{"compound": "(01-12)-oriented W2Ba3O9 surface", "space_group": "R-3c, rhombohedral", "method": "r2SCAN", "surface formation energy [J/m2]": 0.45}